CsScSe2 (space group Immm), at 8 GPa by TPSSh → calculated energy gap 1.9 eV
Hg2Zn2S3Te (space group R3m) by PBE0 → calculated energy gap 0.4 eV
PtPdTm2As2 (space group P-4m2, #115) by DFT (PBEsol) (remark: doubtful: the average over energy may be far from the value at the Fermi level itself, and can even change the other way) → density of states within about 0.2 eV of the Fermi energy 3.223 states/eV per atom
triiron aluminide (Fe3Al) (space group I4/mmm, #139), -2% (001) biaxial strain by DFT (PBEsol) → volume 11 Å^3/atom
LaCdPTe (space group R-3m) by vdW-DF → E_form -0.9 eV atom⁻¹
SnCdAg2STe3 (space group P1, #1) by MS-B86bl (remark: doubtful: it includes the strain energy of another functional's geometry) → energy relative to the Cm ordering with 67% unlike pairs -3.935 meV atom⁻¹
Mg3Cd2S3Se2 (space group Imm2, #44) by SCAN (remark: doubtful: it includes the strain energy of another functional's geometry) → E_form -1.2 eV atom⁻¹
iron(III) phosphate (FePO4) (space group C2, #5) by DFT (PBEsol) → a-axis lattice constant 7.325 Å, lattice parameter b 7.682 Å, lattice parameter c 5.181 Å, crystallographic density D_x 2.425 g/cm3, average distance from each atom to its closest neighbor 1.593 Å, interaxial angle β in the conventional cell 134.9 deg [observed: FePO4 (α, trigonal, P3121): density 3.05 g/cm³ (298 K, average of several determinations, X-ray crystal structure)]